First-principles data

Calculations on HgTaS2 (R-3m) with r2SCAN+rVV10 yield a solar absorptivity of a planar surface of 57 %, a −ε$_{1}$/ε$_{2}$ at 633 nm of 0.09, a reflectance (633 nm) of 49 %, a daylight transmittance at a film thickness of 10 nm of 43 %, a polarization contrast in reflectance at 633 nm of 26 points and a plasma frequency anisotropy ω$_{p}$,mid/ω$_{p}$,max along the principal axes of 1.

Calculations on NaLu2AuO4 (P-3m1) with r²SCAN yield a highest zone-centre vibrational wavenumber excluding the longitudinal-optical (LO) shift of 655 cm⁻¹, a wavenumber of the most intense Raman band of 398 cm⁻¹, a dS/dΩ of the strongest Raman line with ω > 50 cm⁻¹ of 71.7 10⁻⁹ per cm and steradian, a total Raman efficiency S$_{tot}$ for shifts above 50 cm⁻¹ without LO lines of 172.5 10⁻⁹ per cm and steradian and an integrated intensity of the strongest Raman peak relative to the total above 50 cm⁻¹ (LO modes excluded) of 42 %.